SrY2F8 (P4/mmm), S substituting for F, 1 in 24 by HSE06 => calculated width of the largest electronic gap close to EF 3.564 eV, calculated gap between the highest occupied and lowest unoccupied levels 2.476 eV, total magnetization of the cell 1 Bohr magnetons, maximum local spin moment 0.779 Bohr magnetons
K2NiF4-type ZrBa2O4, Ca replacing Zr (CaZr), substituted fraction x = 1/5 by HSE06 => calculated width of the largest electronic gap close to EF 3.896 eV, calculated gap between the highest occupied and lowest unoccupied levels 0.161 eV, total magnetization of the cell 2 Bohr magnetons, maximum local spin moment 0.802 Bohr magnetons
AsNbO4 (P21), neutral native As interstitial (As_i), 24-atom host supercell by HISS => calculated width of the largest electronic gap close to EF 2.190 eV, calculated gap between the highest occupied and lowest unoccupied levels 2.190 eV, total magnetization of the cell 1 Bohr magnetons, maximum local spin moment 0.229 Bohr magnetons
RuAgKF6 (P312) by r2SCAN => calculated width of the largest electronic gap close to EF 1.631 eV, calculated gap between the highest occupied and lowest unoccupied levels 0.557 eV
M'-type TaGdO4, Mo replacing Ta (MoTa), 12.5% Mo-doped by HSE06 => calculated width of the largest electronic gap close to EF 2.364 eV, calculated gap between the highest occupied and lowest unoccupied levels 2.307 eV, total magnetization of the cell 57 Bohr magnetons, maximum local spin moment 6.943 Bohr magnetons
Mg3Cd3S2Se4 (Cm), Sb substituting for Se (site 2 of 4), 1 in 12 by HSE06 (remark: doubtful) => calculated width of the largest electronic gap close to EF 0.731 eV
TaSr3NaO6 (R-3c), neutral Ta antisite on the Na site (TaNa), 44-atom host supercell by r2SCAN+D3(BJ)-ATM => calculated width of the largest electronic gap close to EF 2.632 eV, calculated gap between the highest occupied and lowest unoccupied levels 0.867 eV
chalcopyrite InAgS2, Al replacing In (AlIn), substituted fraction x = 1/8 by rev-vdW-DF2 => calculated width of the largest electronic gap close to EF 0.488 eV, calculated gap between the highest occupied and lowest unoccupied levels 0.488 eV [expt.: undoped InAgS2 (chalcopyrite, I-42d): band gap 1.87 eV (direct)]
TiZr2HfO8 (C2/m), N replacing O (NO) (next to 1 Hf and 2 Zr), substituted fraction x = 1/24 by HSE06 => calculated width of the largest electronic gap close to EF 2.526 eV, calculated gap between the highest occupied and lowest unoccupied levels 2.526 eV, total magnetization of the cell 1 Bohr magnetons, maximum local spin moment 0.696 Bohr magnetons
Ge3Si2 (I41/amd), neutral Si antisite on the Ge site (SiGe) (next to 4 Ge), 30-atom host supercell by HSE06 => calculated width of the largest electronic gap close to EF 0.965 eV, calculated gap between the highest occupied and lowest unoccupied levels 0.965 eV [expt.: Si0.4Ge0.6 (alloy, amorphous): optical gap 1.41 eV (film, hydrogenated alloy)]
MgCN2 (P63/mmc), B replacing C (BC), 5.56% B-doped by HSE06 => calculated width of the largest electronic gap close to EF 4.772 eV, calculated gap between the highest occupied and lowest unoccupied levels 0.000 eV
wurtzite ZnO (P63mc), As replacing Zn (AsZn), substituted fraction x = 1/24 by r2SCAN+rVV10 => calculated width of the largest electronic gap close to EF 1.236 eV, calculated gap between the highest occupied and lowest unoccupied levels 0.000 eV [expt.: undoped ZnO (P63mc): band gap 3.2 eV (300 K)]